Computed values

Q: What does r2SCAN+rVV10 give for SnO (tin monoxide) (Pca2₁, orthorhombic)?
A: The electron effective mass is 0.49 electron masses.

Task: estimate the HSE result for PdCs₂H₂ (Pnnm, orthorhombic).
Answer: electron effective mass 0.86 electron masses